Calculated properties

RPBE predicts that a 2D sheet of GeCrTe3 has a largest spin moment on one atom of 3.527 μB.